Q: What does RPBE + defect scattering theory give for interstitial Al in Al2Ti in Cmmm (with the a axis shorter than b) (remark: not checked against measurements; a host atom left its site as it relaxed; another form has nearly the same energy)?
A: The orientationally averaged specific residual resistivity (dilute limit) is 16.9 μΩ cm per at.%.